Calculated properties

1. MoTe2, sheet, +2% biaxial strain in its plane: LAK strain-induced change in total energy 8.723 meV/atom, average in-plane stress σ_2D (+ tensile, − compressive) 1.865 N/m
2. ordered Mg0.25Zn0.75Te (Amm2), +0.75% biaxial strain in the (001) plane: PET-OMat-S (machine-learned potential) strain-induced change in total energy 0.518 meV/atom, average in-plane normal stress (+ tensile, − compressive) 0.359 GPa
3. Au2AgIn2 (P3m1), +4.5% biaxial strain in the (0001) plane, other dimensions held: PBE+D3(BJ) strain-induced change in total energy 34.50 meV/atom, average in-plane normal stress (+ tensile, − compressive) 5.349 GPa
4. BaZrSb6 (C2/m), +2.4% biaxial strain in the (001) plane, other dimensions held: PBE strain-induced change in total energy 7.391 meV/atom, average in-plane normal stress (+ tensile, − compressive) 1.467 GPa
5. C15 TaV2 (Fd-3m), -1.5% uniaxial strain along [001]: PBE strain-induced change in total energy 1.176 meV/atom, axial stress under uniaxial loading (tensile positive) -1.854 GPa
6. Sn3SiGe4 (Cm), +1% biaxial strain in the (001) plane, other dimensions held: r2SCAN strain-induced change in total energy 2.214 meV/atom, average in-plane normal stress (+ tensile, − compressive) 1.307 GPa
7. FeCoB (Fmmm), +3% shear strain between [010] and [100]: PET-OMat-S (machine-learned potential) strain-induced change in total energy 3.087 meV/atom, shear stress τ 3.712 GPa
8. CdZnSi2O6 (R3), +3% biaxial strain in the (0001) plane: PBEsol strain-induced change in total energy 24.42 meV/atom, average in-plane normal stress (+ tensile, − compressive) 13.14 GPa
9. BiSbSe3, sheet, +2.4% biaxial strain in its plane: SevenNet-0 (machine-learned potential) strain-induced change in total energy 6.157 meV/atom, average in-plane stress σ_2D (+ tensile, − compressive) 1.319 N/m
10. Bi3SbSeTe5 (Cm), +1% biaxial strain in the (100) plane: PBE+D3(BJ) strain-induced change in total energy 1.291 meV/atom, average in-plane normal stress (+ tensile, − compressive) 0.640 GPa
11. 4H-Ge (P63/mmc), +3% biaxial strain in the (0001) plane, other dimensions held: LDA strain-induced change in total energy 20.63 meV/atom, average in-plane normal stress (+ tensile, − compressive) 4.682 GPa
12. A-lanthanum sesquioxide, -1.6% biaxial strain in the (0001) plane: r2SCAN strain-induced change in total energy 6.577 meV/atom, average in-plane normal stress (+ tensile, − compressive) -3.993 GPa
13. HfTi2VO8 (P2), +1.6% biaxial strain in the (010) plane: MACE-MPA-0 (machine-learned potential) strain-induced change in total energy 5.865 meV/atom, average in-plane normal stress (+ tensile, − compressive) 5.327 GPa
14. LiF (lithium fluoride), +1.6% uniaxial strain along [001], other dimensions held: PET-OMat-S (machine-learned potential) strain-induced change in total energy 0.626 meV/atom, axial stress under uniaxial loading (tensile positive) 1.491 GPa
15. Co2B (dicobalt boride) (I4/mcm), -1.5% biaxial strain in the (001) plane: PET-OMat-S (machine-learned potential) strain-induced change in total energy 5.545 meV/atom, average in-plane normal stress (+ tensile, − compressive) -6.996 GPa
16. Co3NiSi4 (R3), +0.75% biaxial strain in the (0001) plane: CHGNet 0.3.0 (machine-learned potential) strain-induced change in total energy 0.918 meV/atom, average in-plane normal stress (+ tensile, − compressive) 1.653 GPa
17. rhombohedral barium metatitanate (R3m), -2% uniaxial strain along [0001]: PBE strain-induced change in total energy 3.727 meV/atom, axial stress under uniaxial loading (tensile positive) -4.250 GPa
18. InGa5Te5Se, isolated sheet, +0.75% biaxial strain in its plane: PBE strain-induced change in total energy 0.582 meV/atom, average in-plane stress σ_2D (+ tensile, − compressive) 0.373 N/m
19. SnWTe4 (P-6m2), +3% biaxial strain in the (0001) plane, other dimensions held: rev-vdW-DF2 (remark: doubtful) strain-induced change in total energy 17.21 meV/atom
20. Td-tantalum iridium tetratelluride, -2% biaxial strain in the (001) plane: MACE-MPA-0+D3(BJ) (machine-learned potential) strain-induced change in total energy 8.746 meV/atom, average in-plane normal stress (+ tensile, − compressive) -2.736 GPa
21. AgCuAl3 (Cm), +1.6% uniaxial strain along [100]: EAM (force field) (remark: doubtful: it relaxed to a cell whose proportions differ from the given one's by over 8%) strain-induced change in total energy 1.410 meV/atom, axial stress under uniaxial loading (tensile positive) 1.720 GPa
22. YScAl2N4 (Pmm2), -2.25% biaxial strain in the (100) plane: PET-OMAD-S (machine-learned potential) strain-induced change in total energy 17.38 meV/atom, average in-plane normal stress (+ tensile, − compressive) -11.80 GPa
23. Zr6CoAl2 (P-62m), +1.5% uniaxial strain along [11-20]: PET-OMat-S (machine-learned potential) strain-induced change in total energy 1.543 meV/atom, axial stress under uniaxial loading (tensile positive) 1.645 GPa
24. YAl3N4 (Cmmm), -1.5% biaxial strain in the (001) plane: PBE strain-induced change in total energy 7.495 meV/atom, average in-plane normal stress (+ tensile, − compressive) -7.912 GPa
25. ordered CuIn0.5Ga0.5O2 (P-3m1), -1% biaxial strain in the (10-10) plane: PBE strain-induced change in total energy 2.393 meV/atom, average in-plane normal stress (+ tensile, − compressive) -2.841 GPa
26. ordered Ba0.5Ca0.5TiO3 (P4/mmm), +0.8% uniaxial strain along [110]: CHGNet 0.3.0 (machine-learned potential) strain-induced change in total energy 0.556 meV/atom, axial stress under uniaxial loading (tensile positive) 1.759 GPa
27. NbP (I41md), +1.6% uniaxial strain along [110], other dimensions held: PET-OMAD-S (machine-learned potential) strain-induced change in total energy 4.590 meV/atom, axial stress under uniaxial loading (tensile positive) 5.826 GPa
28. Rh5B4 (P63/mmc), +2.4% biaxial strain in the (10-10) plane: PBEsol strain-induced change in total energy 11.62 meV/atom, average in-plane normal stress (+ tensile, − compressive) 7.249 GPa
29. B20 NiSi (P213), -1% uniaxial strain along [001]: PET-OMat-S (machine-learned potential) strain-induced change in total energy 0.235 meV/atom, axial stress under uniaxial loading (tensile positive) -0.791 GPa
30. AuAlSb4O12 (P2/m), +1.6% biaxial strain in the (010) plane: PET-MAD-S 1.6 (machine-learned potential) strain-induced change in total energy 3.184 meV/atom, average in-plane normal stress (+ tensile, − compressive) 2.646 GPa
31. HfSnS4 (Cmmm), -2% biaxial strain in the (001) plane: PBE strain-induced change in total energy 7.037 meV/atom, average in-plane normal stress (+ tensile, − compressive) -2.372 GPa
32. ordered Zr0.25Ti0.75O2 (P2/m), +3% biaxial strain in the (100) plane, other dimensions held: PET-OMAD-S (machine-learned potential) strain-induced change in total energy 29.43 meV/atom, average in-plane normal stress (+ tensile, − compressive) 13.62 GPa